Simulation summary

At the PBE level, SnHfGe2O8 (space group I-4m2, No. 119) shows a density of 6.580 g/cm³, a mean distance to the nearest neighbour of 1.837 Å, a lattice constant a of 6.720 Å, a lattice constant c of 6.375 Å and a mean distance from the Sn site to its 8 nearest neighbours of 2.227 Å.
At the MACE-MPA-0 (machine-learned potential) level, LuAlSe3 (space group C2/m) shows a shear modulus (Hill average) of 13.28 GPa, a Young's modulus (Hill average) of 36.50 GPa, a Poisson's ratio (Hill average) of 0.374, a longitudinal speed of sound in a polycrystal of 3.312 km/s, a transverse speed of sound in a polycrystal of 1.485 km/s and an elastic Debye temperature of 172.4 K.
At the LDA level, ordered GaAs0.5Sb0.5 (space group P3m1, No. 156) (same cell size and shape as In2AsSb) shows a lowest optical phonon at the zone centre (negative if imaginary) of 53.68 cm⁻¹.
According to revPBE, GaZn2Zr (space group P4/mmm, No. 123) has a formation energy of -0.42 eV per atom.
According to GW (G0W0@PBE), MoSeTe (space group P-3m1, No. 164) (remark: doubtful) has a calculated smallest direct gap of 1.581 eV.
At the LDA+U level, R-phase bismuth ferrite shows a mean electron effective mass of 3.34 electron masses.
According to PET-MAD-S 1.6 (machine-learned potential), Cu3InO2 (space group P2, No. 3) (under biaxial strain of +3.6% in the (001) plane, other dimensions fixed) has an energy relative to the unstrained cell of 17.46 meV/atom and a mean in-plane stress, positive in tension of 4.481 GPa.
At the LDA level, InAuO (space group Cmme) shows a density of states within about 0.4 eV of the Fermi level of 0.145 states/eV per atom.